When an In atom (neighbours O at 2.10, 2.11, 2.14 and 2.15 Å; H at 1.86 Å; nearest metal Zn at 3.03 Å; 1.86 Å from the defect) at interstitial H (charge -1; as H on metal; nearest metals In at 1.9 Å, In at 2.3 Å, Ga at 3.2 Å, In at 3.2 Å and In at 3.3 Å) in amorphous InGaZnO4 of low density (5.53 g/cm³) is calculated with r2SCAN (remark: such values missed their lab check, which had only other elements; a learned potential made the glass; usually not the lowest form at this charge), the ¹¹⁵In nuclear quadrupole coupling constant (C_Q) is -109 MHz and the quadrupolar asymmetry parameter ηQ is 0.48.